Calculated properties

At the an optimally tuned hybrid (PBE-based) level, Li2PbGeS4 [I-42m] shows a tuned fraction of short-range exact exchange of 27.1 % and a spread of the WF selected for tuning of 3.52 Å².